DFT results

r2SCAN molecular dynamics gives the recoil ejection of Al from the surface of bare amorphous Al₂O₃ (kick along the outward normal to the Al atom, which has 4 Al-O bonds to the surface and lies 1.23 Å below the highest atom, 1.11 nm² cell at 0 K, one trajectory after a recoil of 19.55 eV) (remark: a learned potential made the glass) a potential energy change at 4.62 fs of 1.55 eV, a potential energy change at 9.54 fs of 4.20 eV, a potential energy change at 14.04 fs of 6.42 eV, a potential energy change at 20.08 fs of 8.82 eV, a potential energy change at 27.04 fs of 10.60 eV and a potential energy change at 33.41 fs of 11.63 eV.